First-principles data

compound & symmetry & method & E$_{form}$ [eV/atom] \\
\hline
monoclinic PdSe$_2$Te$_2$ & #12 & r²SCAN+rVV10 & -0.14 \\
La3Al4Ge2 & C2/m & r²SCAN & -0.71 \\
CaPdGa2Ge & Imm2 & r²SCAN & -0.60 \\
tetragonal La-Al compound LaAl$_{12}$ & #139 & r²SCAN & -0.12 \\
monoclinic F$_3$Ir$_2$O$_2$ & #15 & r²SCAN & -1.29 \\
tetragonal Sr-Ca-Ag-Sn compound Sr$_2$CaAg$_3$Sn$_4$ & #115 & r²SCAN & -0.42 \\
monoclinic barium gadolinium palladium oxide Ba$_4$GdPd$_3$O$_{12}$ & #12 & r²SCAN & -2.01 \\
cubic CMg$_2$NSc$_6$ & #225 & r²SCAN & -0.65 \\
triclinic Cl$_3$H$_4$InN & #1 & r²SCAN+rVV10 & -0.89 \\
rhombohedral cobalt platinum silicide Co$_2$PtSi$_4$ & #166 & r²SCAN & -0.42 \\
trigonal cesium scandium plutonium bromide CsScPuBr$_6$ & #149 & r²SCAN+U & -1.98 \\
monoclinic As$_2$SeSn$_6$Te$_3$ & #12 & r²SCAN+rVV10 & -0.21 \\
Sc4Rh2CuAg & R-3m & r²SCAN & -0.64 \\
MnRhZn4 & Immm & r²SCAN & -0.28 \\
triclinic CoF$_{12}$P$_2$ & #2 & r²SCAN+U+rVV10 & -2.69 \\
Ba4Zn & Pm-3m & r²SCAN & -0.02 \\